DFT results

bare Ru(0001) surface, reaction Ru(chd)(CO)3 → C9H7O3Ru* + H* (by C-H scission; Ru(chd)(CO)3 = tricarbonyl(1,3-cyclohexadiene)ruthenium) at a full inhibitor layer of bis(dimethylamino)dimethylsilane (bound by SiMe2(NMe2)2 → SiC6H17N2* + ½ H2; 1.9 per nm²), A = 1.57 nm², P = 10 Pa / transition-state theory on r2SCAN+rVV10 (remark: not checked against measurements; an unconfirmed saddle; the inhibitors move aside, over an unknown barrier; with estimated vibrations) / Arrhenius activation energy of the reaction from the adsorbed state (250 °C): 0.84 eV / log10 of the prefactor of the reaction from the adsorbed state in s⁻¹ (250 °C): 10.2 / log10 of the rate constant of the reaction from the adsorbed state in s⁻¹ (250 °C): 2.2 / log10 of the reaction probability per collision (250 °C): -11.2
Al-substituted rutile TiO2 (8-f.u. supercell, 2 Al_Ti, 1 oxygen vacancy), lowest arrangement found, (101) film at 0% biaxial strain, space group Cm, the ideal rutile cell's axes / LDA (remark: not checked against measurements) / lattice constant a: 4.504 Å / lattice constant b: 4.504 Å / lattice constant c: 2.927 Å / volume per formula unit: 29.68 Å³ / largest deviation of a cell angle from 90°: 1.7 degrees